DFT results

hexagonal Ca-Au-Al compound CaAu$_{2}$Al [P6$_{3}$/mmc, #194] by HSE06 → E$_{form}$ -0.7 eV/atom
monoclinic cesium lithium magnesium oxide CsLiMgO$_{2}$ [C2/m, #12] by r²SCAN → E$_{form}$ -2.1 eV/atom